Cu3Te4Zn (space group P-43m, cubic), neutral O interstitial (O_i), 32-atom host supercell by GGA-PBEsol -> mean density of states in a window of roughly ±0.4 eV centred on E_F 0.501 states/eV per atom
Lu2O5Zr, film with its surfaces parallel to the (001) planes, ≈11-Å-thick layer with the outermost Lu substituted by Sc, indices in the ordered crystal's lattice basis by vdW-DF2 -> IP 5.51 eV
GeO12SnW2Zn2 (space group P-3, trigonal) by GGA-PBEsol -> polycrystalline shear modulus in the Voigt-Reuss-Hill approximation 89.91 GPa, VRH Young's modulus 234.6 GPa, highest Γ-point phonon frequency of the simulation cell 840.7 1/cm, energy of mixing ΔE_mix (reference states: ZnSnWO6 and ZnGeWO6, both in space group P-31c) -0.102 meV per atom, Poisson's ratio from the Hill-averaged bulk and shear moduli 0.305, longitudinal sound velocity v_l (polycrystalline) 6.478 km s⁻¹
GaPtV (space group I4mm, tetragonal), (110) facet, 9.8 Å thick film by r2SCAN+SOC -> mean density of states in a window of roughly ±0.2 eV centred on E_F 0.682 states/eV per atom
Ca12O4Si3Sn (space group Im-3m, cubic) by SCAN (remark: doubtful: it includes the strain energy of another functional's geometry) -> energy of mixing ΔE_mix (reference states: Ca3SnO and Ca3SiO, both in space group Pm-3m) 2.485 meV per atom
Pb5S6Sn (space group C2/m, monoclinic), neutral native Sn interstitial (Sn_i), 36-atom host supercell by r²SCAN -> maximum atomic displacement in the host lattice 1.384 angstrom
Ba2O4Sc (space group I4/mmm, tetragonal), (001) facet, 6.6 Å thick film by OFR2 -> mean density of states in a window of roughly ±0.2 eV centred on E_F 1.300 states/eV per atom
hexagonal GaO3Y (space group P6_3cm, hexagonal) by LDA -> calculated max. energy gap near E_F 3.002 eV, calculated highest occupied to lowest unoccupied eigenvalue gap 3.002 eV